Calculated properties

At the GGA-PBEsol level, GaB₂AsSb₂ in Imm2, No. 44 (remark: doubtful: the gap is so narrow that the bands may be inverted) shows a directionally averaged hole effective mass (harmonic mean) of 0.166 m₀.
At the GGA-PBEsol level, ordered Ga₀.₇₅In₀.₂₅N in Cm, No. 8 shows a directionally averaged hole effective mass (harmonic mean) of 0.325 m₀.
According to rVV10, SnPbGe₂Se₄ in Pm, No. 6 has a directionally averaged hole effective mass (harmonic mean) of 0.355 m₀.
At the r²SCAN+rVV10 level, K₂CaSiO₄ in I4̄2m, No. 121 shows a directionally averaged hole effective mass (harmonic mean) of 2.690 m₀.
At the GGA-PBE level, Y3Sc2InN6 in Pm (+1.8% shear strain between [100] and [010]) shows a directionally averaged hole effective mass (harmonic mean) of 0.440 m₀.
At the PBE+D3(BJ) level, LiCaHSnO₄ in P2₁, No. 4 (remark: doubtful) shows a directionally averaged hole effective mass (harmonic mean) of 2.110 m₀.
According to PBEsol+D3(BJ), CaF2 in Pnma has a directionally averaged hole effective mass (harmonic mean) of 2.181 m₀.
According to LDA, In2GaAl3N6 in P3m1 (remark: doubtful) has a directionally averaged hole effective mass (harmonic mean) of 0.810 m₀.
According to vdW-DF-C09, ordered Sn₀.₅Si₀.₅O₂ in Pmn2₁, No. 31 has a directionally averaged hole effective mass (harmonic mean) of 1.889 m₀.
According to GLLB-SC, NaCl-type NaBr has a directionally averaged hole effective mass (harmonic mean) of 1.211 m₀.
According to AM05, BiAlO3 in R3m (+0.75% uniaxial strain along [11-20]) has a directionally averaged hole effective mass (harmonic mean) of 1.367 m₀.
At the r²SCAN level, Ba₂SrTi₃O₉ in Pm, No. 6 (remark: doubtful) shows a directionally averaged hole effective mass (harmonic mean) of 1.289 m₀.
According to LDA, ordered SnS₁.₂₅Se₀.₇₅ in R3m, No. 160 (remark: doubtful) has a directionally averaged hole effective mass (harmonic mean) of 1.363 m₀.
According to GGA-PBEsol, CaPbHf₂O₆ in P4/mmm, No. 123 (remark: doubtful) has a directionally averaged hole effective mass (harmonic mean) of 0.519 m₀.
According to LDA, In3GaSe4 in P3m1 (-0.5% uniaxial strain along [0001]) (remark: doubtful: the gap is so narrow that the bands may be inverted) has a directionally averaged hole effective mass (harmonic mean) of 0.076 m₀.
According to GGA-PBEsol, LaAlSe₃ in R3̄c, No. 167 has a directionally averaged hole effective mass (harmonic mean) of 0.303 m₀.